DFT results

DFT (r2SCAN) predicts that AcN4VZn2 (I-42m, No. 121) has a zz component of the Zn electric-field-gradient tensor in its principal axis system of 9.38 ×10²¹ V/m², a η_Q(Zn) of 0.00, a Zn quadrupolar coupling magnitude of 27.7 MHz, a maximum zinc nuclear quadrupole resonance (NQR) frequency of 8.30 MHz, a zz component of the Ac electric-field-gradient tensor in its principal axis system of 9.70 ×10²¹ V/m² and a η_Q(Ac) of 0.00. DFT (r2SCAN) predicts that Mo5PdRh6 (Immm, No. 71) has a real dielectric function ε_1(633 nm) of -12 and an imaginary permittivity ε″ at 633 nm of 45. DFT (r2SCAN) predicts that Ba3SnO4 (Pmn21) has an effective mass of electrons along the crystallographic a axis of 0.98 m_e, a c-axis electron effective mass of 1.2 m_e and an electron effective mass along b of 1.4 m_e. DFT (r2SCAN) gives La5YMg2 (I4/mmm) a mean atoms-in-molecules (AIM) basin volume for La of 35.1 Å^3, a mean atoms-in-molecules (AIM) basin volume for Y of 33.6 Å^3 and a mean atoms-in-molecules (AIM) basin volume for Mg of 30.7 Å^3. DFT (r2SCAN) gives Zr2NiPd (Amm2) an unscreened Drude plasma energy of 3.57 eV, a smallest principal Drude plasma energy ħω_p of 3.17 eV, a lowest volume plasmon energy E_p of 14.00 eV, an α_s (opaque sample) of 42 %, a luminous transmittance T_lum for a 10 nm thin film of 24 % and a width of the energy range where the principal components of Re ε differ in sign of 0.00 eV. DFT (r2SCAN) gives Pt7Rh (Fm-3m, No. 225) an interband imaginary permittivity ε″ at 3 eV of 11 and an interband imaginary permittivity ε″ at 5 eV of 4.3. DFT (r2SCAN) predicts that Ga7GeSr2 (P-4m2, No. 115) has a real dielectric function ε_1(633 nm) of 2.2 and an imaginary permittivity ε″ at 633 nm of 25. r2SCAN+rVV10 predicts that Ce3KS6 (P2_1/m, No. 11) has a density of electronic states at ε_F of 1.04 per eV per atom. DFT (r2SCAN) gives ScCrIr4Ga2 (P4/mmm) a mean net atomic charge of Sc from Bader analysis of 1.61 e, a mean net atomic charge of Cr from Bader analysis of 1.11 e, a mean net atomic charge of Ir from Bader analysis of -1.02 e and a mean net atomic charge of Ga from Bader analysis of 0.68 e. DFT (r2SCAN) predicts that PPd2 (Fm-3m, No. 225) has an atomic volume of 15.3 Å³/atom. DFT (r2SCAN) predicts that As2O9Sr2Ti (Cc, No. 9) has a number of 2p electrons per oxygen atom in filled states of 5.0 and an O 2p-band center vs. VBM (occupied states) of -2.10 eV. r2SCAN+rVV10 predicts that EuF12Sb2 (C2, No. 5) has a Sb quadrupolar coupling magnitude of 74.7 MHz and a maximum antimony nuclear quadrupole resonance (NQR) frequency of 22.2 MHz.